Calculated properties

At the r2SCAN+SOC level, an In substitutional on Ag (4-fold site) in Sn4GaAg3Ba2 in P-4m2 (1 in 12) (remark: doubtful: it includes the strain energy of another functional's geometry) shows a ΔE_sub of -0.4 eV.
According to HSE03, a neutral Ag vacancy (site 1 of 2) in CaAg2TeSe4 in Imma (32-atom cell) has a density of states N(E) averaged over approximately EF ± 0.4 eV of 0.282 states/eV per atom.
According to r²SCAN, a N substitutional on O (site 2 of 3) in GaBi3O6 in P2_1/c (1 in 24) has a M_tot per cell of 1 Bohr magnetons and a maximum local spin moment of 0.386 Bohr magnetons.
At the r²SCAN level, Y3Si (0 1 0) in Pnma (4.5 Å film) shows a density of states N(E) averaged over approximately EF ± 0.2 eV of 1.412 states/eV per atom.
At the HSE06 level, Pd2PtFe3 in Pmmm shows a density of states N(E) averaged over approximately EF ± 0.2 eV of 0.399 states/eV per atom, a degree of spin polarisation around EF of -54.18 % and a maximum local spin moment of 3.451 Bohr magnetons.
At the PBEsol level, RbDyO2 in R-3m shows a density of states N(E) averaged over approximately EF ± 0.4 eV of 1.109 states/eV per atom, a degree of spin polarisation around EF of -100 % and a maximum local spin moment of 4.827 Bohr magnetons.
According to HSE06, Zn4MoZr in F-43m has a density of states N(E) averaged over approximately EF ± 0.4 eV of 0.411 states/eV per atom.
According to r²SCAN, IrFeRuSi (1 1 0) in F-43m (8.3 Å film) has a specific surface energy of 2.0 J/m^2.
According to r²SCAN, Cr5MgTe6Se2 in R3m has a formation energy from the elements of -0.6 eV per atom.
At the PBEsol+SOC level, U2N2Te in I4/mmm shows a total magnetic moment per atom of 0.7 Bohr magnetons per atom.
At the r²SCAN level, FeCr3 in R-3m shows a density of states N(E) averaged over approximately EF ± 0.2 eV of 0.808 states/eV per atom, an average band velocity magnitude at EF of 3.767 10⁵ m/s, a degree of spin polarisation around EF of 38.77 %, a shear modulus (VRH average) of 117.7 GPa, a Young's modulus (Voigt–Reuss–Hill average) of 302.4 GPa and an elastic tensor component C11 of 386.1 GPa.
According to HSE12, a (101) film of Sr2YCu3O6 (about 11 Å thick (on the ordered crystal's own axes), with Ag for the outermost Cu) has a computed energy gap of 0.0 eV.
At the HSE06 level, Al3CoTa2 in P6_3/mmc shows a density of states N(E) averaged over approximately EF ± 0.4 eV of 0.481 states/eV per atom.
At the PBEsol level, a Sb substitutional on Ir in Ir3Ba2O9 in I23 (1 in 6) shows a ΔE_sub of -2.2 eV.
According to PET-OMat-S (machine-learned potential), a neutral Mg vacancy (13-fold site) in RhZrMg2 in P4mm (32-atom cell, from the pure elements) has a ΔEf of 1.4 eV.
According to r²SCAN, a neutral K self-interstitial in Cr2GaKO8 in C2/m (36-atom cell) (remark: doubtful: differences from other cells or methods may come from unequal k-meshes, smearings or other settings) has a maximum local spin moment of 0.301 Bohr magnetons.
According to HSE12+SOC, AlInPSb (0 0 1) in P2_1/m (9.7 Å film) has a density of states N(E) averaged over approximately EF ± 0.2 eV of 0.311 states/eV per atom.
At the HSE06 level, an As substitutional on N in NbSrNO2 in Ima2 (1 in 6) (remark: doubtful: it includes the strain energy of another functional's geometry) shows a ΔE_sub of 3.4 eV.
At the BEEF-vdW level, La2RuNi3As4 in C222 shows a density of states N(E) averaged over approximately EF ± 0.4 eV of 0.597 states/eV per atom.
Measurements on NbN (phase not stated) find a Debye temperature of 309 K. At the PBEsol level, WC-type niobium(III) nitride (remark: doubtful: it relaxed to a cell whose proportions differ from the given one's by over 8%) shows a Debye temperature derived from elastic moduli of 783.4 K.
At the MS2 level, Ta2MgS4 in Pnnm shows a computed energy gap of 0.6 eV.
According to PBEsol+DMFT, neutral Mn on the Co site (next to 3 Ga and 5 Mn) in GaCo3Mn2 in P-3m1 (36-atom cell) has a largest screened d-shell local moment in the paramagnetic phase of 3.241 Bohr magnetons and a maximum instantaneous local moment of a d shell of 3.461 Bohr magnetons.
At the r²SCAN level, BiGaCdTe in R3m shows a volume of 34 Å³ per atom.
According to HSE06, TlYSeTe (11-20) in P-6m2 (6.3 Å film) has a specific surface energy of 0.5 J/m^2.